Computed values

According to rev-vdW-DF2, the reaction Si2H6* + Br* → SiH3SiH2* + HBr* on Si-terminated tetragonal MoSi2(112) precovered with 6.5 Br per nm² (1.24 nm² cell) (remark: not checked against measurements; the surface itself rearranges; the layer rearranges into a higher form than its reference, and a lower one may exist; the layer has a lower arrangement that the search missed) has a ΔE$_{rxn}$ (species adsorbed separately) of 0.91 eV.
At the r2SCAN+rVV10//rev-vdW-DF2 level, the reaction HfH(cyclo[CCHCHCHCH])Cp(NH)* → HfH(cyclo[CCHCHCHCH])(NH)* + (Cp)* on Hf/N-terminated HfN(100) (remark: this method puts whole depositions too far uphill) shows a ΔE$_{rxn}$ (species adsorbed separately) of 0.04 eV.
At the ωB97M-V//r2SCAN+rVV10 level, the reaction CH3* + H* → CH4(g) (recombinative desorption) at two top atoms that face each other across a trough (Ga-CH3 and N-H) on GaN (10$\bar{1}$0) surface, otherwise clean (in-plane supercell area 1.32 nm²) (remark: not checked against measurements) shows a net reaction energy to the desorbed, separated products of 1.18 eV, a reaction energy with products still adsorbed of 0.90 eV and a desorption energy E$_{des}$ (gaseous product) of 0.28 eV.
According to rev-vdW-DF2, MoF6* + SiI3* → MoF5* + SiFI3* on Mo5Si3(110) (Si termination) (remark: this method puts whole depositions too far uphill) has a ΔE$_{rxn}$ (species adsorbed separately) of -0.24 eV.
According to RPBE//rev-vdW-DF2, the reaction Zr(CH3)CpCl2* + H* → ZrCpCl2* + CH4* on Al-terminated D023-ZrAl3(110) (remark: this method puts whole depositions too far uphill) has a ΔE$_{rxn}$ (species adsorbed separately) of -1.03 eV.
According to optB88-vdW//rev-vdW-DF2, the reaction Zr(cyclo[CCHCHCHCH])(Cp)* → Zr(Cp)* + cyclo[CCHCHCHCH]* on Si-terminated ZrSi2(021) (axes c < a < b) (remark: this method puts whole depositions too far uphill) has a ΔE$_{rxn}$ (species adsorbed separately) of 0.47 eV.
According to rev-vdW-DF2, Cu(CH$_3$N(CH$_2$)CH$_2$CH(CH$_3$)O)* ⟶ Cu* + CH$_3$N(CH$_2$)CH$_2$CH(CH$_3$)O* over the mixed Al/Cu termination of θ-phase CuAl$_2$(101) (remark: this method puts whole depositions too far uphill; the surface itself rearranges) has a ΔE$_{rxn}$ (species adsorbed separately) of 0.08 eV.
According to rev-vdW-DF2//r2SCAN+rVV10, the ligand transfer F* + AlCl3 → Cl* + AlFCl2, which hands Cl to a top Hf atom (originally bonded to 5 F and 3 O) on fluorinated ($\bar{1}$11) facet of m-HfO$_2$ carrying 18.3 F per square nanometre (1.31 nm² slab cell) (remark: not checked against measurements; other bonds change too; the starting site has a lower form; the surface is metastable, as it has a lower form) has a ΔE from the most strongly bound state found to the isolated products of 1.59 eV.